compound  case  theory  sum of Cr atomic spin populations [electrons]  sum of O atomic spin populations [electrons]  sum of Ti atomic spin populations [electrons]
rutile (titania)  Cr$_\text{Ti}$ center, charge -1, spin 3/2, about D2h symmetry  HSE06 hybrid DFT  2.82  0.10  0.09